Ni2PdZr2 (space group No. 71) (spin-orbit: if heavy) was studied in isotropic Eliashberg theory in r2SCAN, where its superconducting temperature by isotropic Eliashberg theory equals 3.3 K.
1T-Se2Ti (space group No. 164) was studied in isotropic Eliashberg theory in PBEsol, where its superconducting temperature by isotropic Eliashberg theory equals 1.2 K.